{"compound": "water-induced In–O bond scission in aqueous In(OH)2(H2O)-OIn(OH)2(H2O) (a molecular model of In2O3)", "system": "hydrolytic cleavage in neat water with 3 additional explicit waters", "method": "PBE0-D3(BJ)/SMD//B3LYP-D4", "remark": "this method missed its lab check; the change with temperature is unreliable; the metal has fewer neighbors than in many solids, so may react far more easily than its film; the metal may hold too few waters; ωB97M-V's barriers on metals are below measured ones; forms with a further bridge, which can be much lower, were left out", "log10 of the per-bond transition state theory rate in s⁻¹ at 80 °C in pure H2O": 7.7, "log10 of the per-bond transition state theory rate in s⁻¹ at 160 °C in pure H2O": 8.5}
{"compound": "aqueous cleavage of the Si-H bond of Si(OSiH3)(SiH3)2-H (a cluster model of silicon's native oxide) by water", "system": "extra explicit H2O: 3, medium: pure water, mechanism: associative", "method": "r2SCAN-D4/SMD//B3LYP-D4", "remark": "this method missed its lab check; the change with temperature is unreliable", "log10 of the per-bond transition state theory rate in s⁻¹ at 80 °C in pure H2O": -0.8, "log10 of the per-bond transition state theory rate in s⁻¹ at 160 °C in pure H2O": 0.1}